Calculations on Ti2MoPt (Fm-3m) with HSE12s yield a N(E) within ~0.2 eV of E<sub>F</sub> of 0.189 states/eV per atom and an avg. Fermi velocity v<sub>F</sub> of 3.919 10⁵ m/s.
Calculations on Fe<sub>2</sub>Zn<sub>3</sub> (No. 164) with WC yield a calculated bandgap energy of 0.00 eV.
Calculations on Al<sub>2</sub>SiSnSr (No. 107) with HSE06 (remark: doubtful: it relaxed to a cell whose proportions differ from the given one's by over 8%; without LO-TO splitting) yield an ω<sub>max</sub>(Γ) of 337 1/cm.
Calculations on O<sub>3</sub>ScY (No. 11) with MACE-MPA-0 (machine-learned potential) yield a heat of formation of -3.49 eV atom⁻¹.